According to DFT (LDA), a neutral bromine vacancy defect (Vac_Br) in Cs3RbBr2I2 (R-3m) (relative to the pure elements, supercell of 32 atoms) has a formation energy of 5.24 eV. At the DFT-r2SCAN level, the neutral fluorine interstitial (F_i) in cotunnite-type CaH2 (Pnma) (Ca-rich environment, 24 atoms per supercell) (remark: doubtful: it includes the strain energy of another functional's geometry) shows a formation energy of -3.26 eV. At the r2SCAN+D3(BJ) level, a neutral bismuth vacancy defect (Vac_Bi) (site 2 of 2) in Bi2Sb4Te9 (P1) (relative to the pure elements, supercell of 30 atoms) shows a formation energy of 1.95 eV. According to DFT-PBE, a neutral Ge-on-Si antisite (site 1 of 2) in Sn2GeSi3N8 (C2) (28-atom cell, from the pure elements) has a formation energy of 2.44 eV. According to rev-vdW-DF2, neutral antisite sulfur on the tungsten sublattice (S_W) in WTaS2Se2 (P-6m2) (relative to the pure elements, supercell of 24 atoms) has a formation energy of 4.82 eV. At the optB88-vdW level, neutral antisite titanium on the hafnium sublattice (Ti_Hf) in HfTi2N2O (I4mm) (relative to the pure elements, supercell of 30 atoms) (remark: doubtful: it includes the strain energy of another functional's geometry) shows a formation energy of -0.26 eV. At the r2SCAN+D3(BJ) level, the neutral copper interstitial (Cu_i) in In2Ge2O7 (Fd-3m) (relative to the pure elements, supercell of 44 atoms) shows a formation energy of 4.57 eV. According to DFT-r2SCAN, a neutral aluminum vacancy defect (Vac_Al) (next to 4 Al, 5 Ta and 3 Ti) in TiTaAl2 (C2/m) (relative to the pure elements, supercell of 36 atoms) has a formation energy of 3.12 eV.